{"formula": "hydroxylated monoclinic HfO2(001), with 7.6 bridging OH per nm², after replacing 1.9 OH per nm² by Br", "case": "1.05 nm² cell", "xc": "r2SCAN+rVV10", "vacuum level shift relative to the unmodified surface, referenced to the electrostatic potential deep in the slab [eV]": 0.42}
{"formula": "pristine amorphous InGaZnO4", "case": "reaction AlMe2(OiPr) → AlMe(OiPr)* + Me* (dissociative adsorption), cell area 1.16 nm²", "xc": "r2SCAN+rVV10", "remark": "not checked against measurements; one patch of a glass that a learned potential made", "E_ads before reaction (negative = bound) [eV]": -3.43, "product energy relative to the isolated reactants [eV]": -3.20, "reaction energy from separated reactants to product at the most stable site found [eV]": -4.65}
{"formula": "wurtzite gallium nitride", "case": "O-Li pair (O_N–Li_Ga), overall spin moment 1 μB when the defect charge is 0, 0 μB when it is -1", "xc": "HISS", "remark": "from an extrapolated curve; such barriers missed their lab check, and real ones can be far lower", "classical hole capture barrier at charge -1 from the configuration coordinate diagram [eV]": 0.04}
{"formula": "monoclinic ZrO2", "sg": "P21/c", "case": "C on O's site next to La on Zr's site, charge -1, on the O site with 4 Zr at 2.15 to 2.27 Å, atom: C with 1 O at 1.54 Å, 3 Zr at 2.10 to 2.37 Å and 1 La at 2.48 Å, part of the defect", "xc": "PBEsol ΔSCF on r2SCAN geometries", "remark": "such values missed their lab check; less sure, as charge may have moved towards the hole", "C 1s BE shift referenced to the C_i defect with charge +4 [eV]": -8.77}
{"formula": "gas-phase formation of TaH2(CH3)Cl2 and CH4 from TaH(CH3)2Cl2 and H2 by protonolysis", "xc": "CCSD(T)//ωB97X-D3(BJ)", "remark": "the same calculation in ωB97M-V missed its lab check on activation energies; its basis overbinds saddles with such heavy atoms, so the barrier is probably too low", "activation enthalpy at 298 K relative to the separated reactants on the singlet surface [kJ mol⁻¹]": 87.7}
{"formula": "NH/TiN(111) (1 ML, bulk-continuation N sites)", "case": "F atom (in F2HN, which has no bond to the surface; bonded to N; one of 2 alike) of reacted NF3 (split into F2HN (with H from the slab, with no bond to the surface) and F (on Ti)), at a coverage of 1.08/nm²", "xc": "r2SCAN ΔSCF on r2SCAN+rVV10 geometries", "remark": "its lab check passed, but had no case like this; an idealized termination; other products may be lower; a charge-transfer final state, so the main line may lie higher", "BE(F 1s) relative to the Fermi edge with single-line experimental calibration [eV]": 686.53}
{"formula": "decomposition of surface-bound SiHCl3 to surface-bound SiHCl2 and Cl on Si-terminated NiSi2(111) bearing an Cl precoverage of 8.7 per nm²", "case": "supercell area of 1.15 nm²", "xc": "rev-vdW-DF2", "remark": "this method missed its lab check on clean surfaces' barriers; the surface itself rearranges; the barrier may be too high, as the path starts above the reactants' lowest state; the layer rearranges into a higher form than its reference, and a lower one may exist", "E_TS − E_IS, with the adsorbed reactant as initial state [eV]": 2.85}
{"formula": "otherwise H-covered Si(110)", "case": "reaction SnH3* + H* → SnH2* + H2(g) (elimination from an adsorbed fragment; the group's H leaves with the other site's H) at two bonded surface atoms (Ge-SnH3 and Ge-H), 1.25 nm² cell", "xc": "transition-state theory on RPBE//r2SCAN+rVV10", "remark": "not checked against measurements", "log10 of the first-order rate constant for barrier crossing in 1/s at 400 °C": 3.1, "log10 of the first-order rate constant for barrier crossing in 1/s at 600 °C": 5.4, "log10 of the first-order rate constant for barrier crossing in 1/s at 800 °C": 6.8, "log10 of the first-order rate constant for barrier crossing in 1/s at 1000 °C": 7.8}
{"formula": "single Mo adatom on Cu(100) with 0.25 ML W substituted into the top layer", "xc": "r2SCAN+rVV10", "remark": "not checked against measurements; the adatom is metastable, as it's lower once it enters or rearranges the surface; it may sink or react before it hops; the adatom is partly embedded, or the surface buckles under it; probably depends on the cell's size; the added element's arrangement is assumed", "E_a for hopping along the fast-diffusion direction [eV]": 0.775}
{"formula": "amorphous In-Zn oxide (In:Zn = 1:3)", "case": "O atom (bonded to 2 In and 2 Zn; 3.50 Å from the defect) at interstitial H (charge -1; as a hydroxyl; nearest metals In at 2.5 Å, Zn at 2.5 Å, Zn at 2.6 Å, Zn at 2.6 Å and Zn at 2.7 Å)", "xc": "HSE06 on r2SCAN geometries", "remark": "such values missed their lab check; a learned potential made the glass; it may ionize in a larger cell; metals trap two of the electrons, and in HSE06 such forms are almost never as stable as charge +1; includes a lasting rearrangement of the glass", "¹⁷O quadrupolar coupling constant C_Q [MHz]": -0.97}
{"formula": "zincblende gallium arsenide", "sg": "F-43m, #216", "case": "P incorporated on the Ga sublattice (P_Ga), defect charge +1, spin magnetic moment 1 μ_B", "xc": "HSE06 (partly with r2SCAN force constants) + T-matrix", "remark": "not checked against measurements; the defect's scattering is probably a little low; a charged defect's resonance can depend on the cell's size; leaves out scattering by the defect's spin or reorientation; from a small supercell, whose images affect the defect strongly", "f_res,min from the phonon scattering phase shifts, sharp or broad resonance [THz]": 1.4}
{"formula": "reaction Ti(N(CH3)2)2Cl2* + Si* → Ti(N(CH3)2)2Cl* + SiCl* on Si/Ti-terminated Ti5Si3(0001)", "xc": "harmonic transition-state theory on RPBE//rev-vdW-DF2", "remark": "the program warned about an electronic state; the barrier may be far too high, as the path may not begin at the reactant's lowest pose; only an estimate, as no saddle converged", "log10 of the forward rate constant in s⁻¹ at 200 °C, per site at unit coverages": 2.7, "log10 of the forward rate constant in s⁻¹ at 300 °C, per site at unit coverages": 4.5, "log10 of the forward rate constant in s⁻¹ at 400 °C, per site at unit coverages": 5.8, "log10 of the site-normalized backward rate constant in s⁻¹ at unit coverages, 300 °C": 3.2}
{"formula": "shorted FeCAP made of (111)-oriented Pca21 Hf0.5Zr0.5O2 and Ru(0001) electrodes", "case": "6 cation planes thick, ordered alloy, hcp Ru strained to fit the film, single domain, polarization counted from cubic fluorite", "xc": "r2SCAN+rVV10", "remark": "not checked against measurements", "second in-plane principal strain ε_2 of the electrode lattice-matched to the film (tension positive) [%]": -0.1, "algebraically larger principal strain of the electrode made commensurate with the film (compression negative) [%]": 2.6}
{"formula": "the gas-phase protolysis SiF4 + HN(CH3)2 → SiF3N(CH3)2 + HF", "xc": "PW6B95-D3(BJ)//ωB97X-D3(BJ)", "remark": "the same calculation in ωB97M-V missed its lab check on activation energies", "activation enthalpy at 298 K relative to the separated reactants on the singlet surface [kJ mol⁻¹]": 86.7}
{"formula": "Mo(CH3C(CH2)(CH3)N)((CH3)3CN)(N(CH3)2)2 adsorbed on Mo/Si-terminated tetragonal MoSi2(110)", "xc": "rev-vdW-DF2", "net charge of the adsorbed species by Bader analysis [e]": -1.70, "adsorption-induced work function change at a coverage of one adsorbate per 1.61 nm² [eV]": -0.82, "harmonic ν_max of the adsorbate [cm^-1]": 3076}
{"formula": "gas-phase addition RuO4 + SiCl(CH3)3 → RuO3(Si(CH3)3(O))Cl", "xc": "ωB97X-D3(BJ)", "Hirshfeld charge of Ru in the first reactant [e]": 1.07, "reacting Si-Cl bond distance in reactant 2 [Å]": 2.08, "Mayer bond order of the second reactant's reacting silicon–chlorine bond": 1.09, "Hirshfeld charge on Si in the second reactant [e]": 0.39}
{"formula": "amorphous In-Ga oxide (In:Ga = 1:2)", "case": "Ga atom (bonded to 5 O; 3.61 Å from the defect) at an O vacancy (charge 0; the missing O was bonded to 3 Ga; nearest metals Ga at 1.5 Å, Ga at 1.6 Å, Ga at 2.6 Å, In at 3.1 Å and Ga at 3.4 Å)", "xc": "HSE06 on r2SCAN geometries", "remark": "such values missed their lab check; a learned potential made the glass", "quadrupole interaction constant C_Q of the ⁷¹Ga nucleus [MHz]": -17.5}
{"formula": "C6H6 adsorbed on O-precovered Mo(321) with 16.2 O atoms per nm²", "case": "supercell area of 1.11 nm²", "xc": "optB88-vdW//rev-vdW-DF2", "remark": "the same calculation in rev-vdW-DF2 missed its lab check on clean surfaces", "E_ads (negative if bound) [eV]": -0.82}
{"formula": "interstitial H near the interface of SiO2 on the polar faces of 4H-SiC (model 3)", "case": "2.4 Å into the amorphous SiO2 from interface 2, the C face, (000-1), of 4H-SiC against SiO2, bonded to 1 O at charge +1, bonded to 1 O at charge -1, Fermi level at the VBM of 4H-SiC, against H2 molecules", "xc": "HISS", "remark": "one site in one model; includes a wider rearrangement of the stack; its rebonding leaves an atom further out short of a bond; involves a charge that breaks a bond of the interface's own; the H stays a proton, with its electrons on the stack's own atoms; not checked against measurements", "defect formation energy E_f for q = 0 [eV]": 0.09, "defect formation energy E_f for q = -1 [eV]": 2.45}
{"formula": "H at an interstitial site in amorphous In-Ge oxide (In:Ge = 5:1 at. ratio)", "xc": "r2SCAN + transition-state theory", "remark": "a learned potential made the glass; the activation energy is too high, to judge by measurements on In-Ga-Zn oxides", "sample-to-sample standard deviation of the diffusion activation energy, charge +1, 100–400 °C [eV]": 0.19}
{"formula": "a-InZnO (In:Zn = 5:1)", "case": "O atom (bonded to 3 In; 3.59 Å from the defect) at interstitial H (charge -1; as a hydroxyl; nearest metals In at 2.4 Å, In at 2.7 Å, In at 2.8 Å, In at 2.8 Å and Zn at 3.2 Å)", "xc": "r2SCAN", "remark": "such values missed their lab check; a learned potential made the glass; it may ionize in a larger cell; metals trap two of the electrons, and in HSE06 such forms are almost never as stable as charge +1; includes a lasting rearrangement of the glass", "¹⁷O quadrupolar coupling constant C_Q [MHz]": 4.92, "quadrupole asymmetry parameter η": 0.30}
{"formula": "a-Si:H with 10 at.% H (H12Si108 model)", "case": "reaction Si-H + HCl → Si-Cl + H2 of one molecule with one Si-H bond, at one representative 1.5 Å bond, attacked Si with bond lengths Si–H 1.50 Å and Si–Si 2.33, 2.35 and 2.48 Å, leaving H bonded to 1 Si", "xc": "rev-vdW-DF2 on r2SCAN+rVV10 geometries", "remark": "barely checked against measurements; a learned potential made the glass; some cells of the glass have a lower form; probably about 0.2 eV too low, to judge by coupled cluster on molecules", "relative TS energy ΔE_TS (w.r.t. the gas-phase reactant and guest-free glass) [eV]": 0.89}
{"formula": "V_O near the Al2SiO5/GaN(0001) interface", "case": "2.4 Å into the amorphous Al2SiO5 from interface 1, the Ga face, (0001), of GaN against Al2SiO5, total charge 0, reaction: Si-Si + H2 → Si-H + H-Si", "xc": "r2SCAN", "remark": "one path at one site in one model; the reactants have a lower arrangement; not checked against measurements", "forward activation energy [eV]": 0.50, "energy difference between final and initial states, E_f − E_i [eV]": -1.99}
{"formula": "MgSe8Zn7", "sg": "F-43m, #216", "case": "Cr incorporated on the Mg sublattice (Cr_Mg), alloy with ordered site occupancies", "xc": "r2SCAN with HSE06 band edges", "remark": "less sure for a partly filled d or f shell; the host's gap may be too narrow; this method missed its lab check", "transition level ε(+/0) measured from the VBM [eV]": 0.94, "transition level ε(+/0) measured down from the CBM [eV]": 1.55, "transition level ε(0/-) measured from the VBM [eV]": 2.19, "transition level ε(0/-) measured down from the CBM [eV]": 0.31}
{"formula": "elementary step CO2* → CO* + O* on NiSi(111) (Ni/Si termination) precovered with 8.6 CO nm⁻²", "case": "supercell area of 1.16 nm²", "xc": "harmonic transition-state theory on RPBE//rev-vdW-DF2", "remark": "any barrier to entering the layer is left out", "log10 of the reactive uptake coefficient at 300 °C, excluding site blocking by the layer": -12.2}
{"formula": "a shorted capacitor of polar (Pca21) Hf0.5Zr0.5O2 (111) between Rh(111) electrodes", "case": "6 cation planes thick, ordered alloy, fcc Rh strained to fit the film, abrupt single-domain model, polarization counted from cubic fluorite, with 1/2 N added for each outermost cation at its top interface, polarized away from the top interface", "xc": "LDA on r2SCAN+rVV10 geometries", "remark": "not checked against measurements; includes any change in the interface's reconstruction", "ΔE(stoichiometric → N-rich interface), with N taken from N2 at 0 K, uncorrected [eV per N added]": -0.28}
{"formula": "Si28B6P4O75 glass (a borophosphosilicate with Si, B and P in the atomic proportions 14:3:2)", "case": "reaction Si-O + H2S → Si-SH + H-O of one molecule with one Si-O bond, in the cleavage product of an individual 1.62 Å Si–O bond chosen for a low-lying transition state, target Si bearing 4 O, departing O shared by 2 Si, bridging angle 144°", "xc": "r2SCAN+rVV10", "remark": "the glass is a bond-switching model", "net atomic charge on the attacked Si (Bader) [e]": 3.11, "net Bader charge on the departing O [e]": -1.48, "QTAIM charge of the molecule's S atom [e]": -0.66, "Bader charge of the transferred hydrogen [e]": 0.67}
{"formula": "a free-standing (100) film of 6 cation layers cut from polar orthorhombic (Pca21) ZrO2", "case": "polar axis c, 1×2 cell, bare, doped with 1 Ce for Zr per 51 Å² cell, dopants in the outermost cation layer", "xc": "LDA on r2SCAN+rVV10 geometries", "remark": "not checked against measurements", "solution energy per cerium atom from fluorite CeO2, releasing monoclinic ZrO2 [eV per Ce]": -0.392, "change in vacuum-level discontinuity on dopant incorporation (surface near the dopants minus remote surface) [eV]": -0.20}
{"formula": "the reaction CH3OH* → CH3O* + H* on Ru(0001) precovered with 3.1 Me-amd per nm²", "case": "1.59 nm² cell, Me-amd: N,N'-dimethylacetamidinate", "xc": "optB88-vdW//rev-vdW-DF2", "remark": "the same calculation in rev-vdW-DF2 missed its lab check on clean surfaces' barriers; it binds differently on the clean surface; the clean surface's cell may differ in width", "TS energy shift, covered minus clean surface, gas-referenced [eV]": 0.39}
{"formula": "HCl-dosed β-Si3N4(10-10) with 4.5 nm⁻² NH2 and 4.5 nm⁻² NH, at HCl coverage 4.5 nm⁻²", "case": "removal of one surface atom as NH3(g), 1.32 nm² supercell", "xc": "HSE06//r2SCAN+rVV10", "remark": "not checked against measurements; an upper bound", "E_removal (easiest site found, any ligands from the surface) [eV]": 1.44}
{"formula": "niobium trialuminide", "sg": "I4/mmm, #139", "case": "D0₂₂ type, tensile loading along [001] superimposed on 4 GPa hydrostatic pressure held fixed, remaining stresses relaxed, stress and strain referred to the pressurized reference state", "xc": "PBEsol", "remark": "past the first instability in r2SCAN", "true stress at 32.5% elongation [GPa]": 34.9}
{"formula": "clean RuAl(110) slab", "case": "surface Ru atom (bonded to H, 6 Al and 4 Ru; level with the adsorbate-free surface's top heavy atom) beside intact adsorbed (2,4-dimethylpentadienyl)(ethylcyclopentadienyl)ruthenium, at a coverage of 1.00/nm²", "xc": "r2SCAN ΔSCF on r2SCAN+rVV10 geometries", "remark": "its lab check passed, but had no case like this; partly dissociated, with a bond stretched by over 18%", "Ru 3d5/2 relative binding energy (substrate line set to zero) [eV]": -0.20, "initial-state contribution to the Ru 3d5/2 core-level shift relative to the substrate peak [eV]": -0.13, "final-state contribution to the Ru 3d5/2 core-level shift relative to the substrate peak [eV]": -0.07}